DFT results

crystal; system; theory; remark; result
diamond cubic Si; C at an interstitial site (C_i), spin magnetic moments of 0 and 1 μB in charge states 0 and -1, respectively; HSE06; such values missed their lab check; "relaxation energy (charge 0, from the geometry of charge -1) 0.17 eV; Huang Rhys factor (charge 0, from the geometry of charge -1) 7.5; effective phonon energy (charge 0, along the 0/-1 configuration coordinate) 22 meV; relaxation energy (charge -1, from the geometry of charge 0) 0.06 eV; Huang Rhys factor (charge -1, from the geometry of charge 0) 3.3; effective phonon energy (charge -1, along the 0/-1 configuration coordinate) 19 meV"
β-N4Si3; complex formed by a P-for-Si substitution and a P-for-Si substitution (P_Si–P_Si), spin magnetic moments of 0 and 1 μB in charge states +2 and +1, respectively; HSE06; "one charge is never the lowest (negative U); the pair isn't bound at some charges; such values missed their lab check"; "relaxation energy (charge +2, from the geometry of charge +1) 2.06 eV; Huang Rhys factor (charge +2, from the geometry of charge +1) 31; effective phonon energy (charge +2, along the +2/+1 configuration coordinate) 62 meV; relaxation energy (charge +1, from the geometry of charge +2) 1.10 eV; Huang Rhys factor (charge +1, from the geometry of charge +2) 21; effective phonon energy (charge +1, along the +2/+1 configuration coordinate) 47 meV"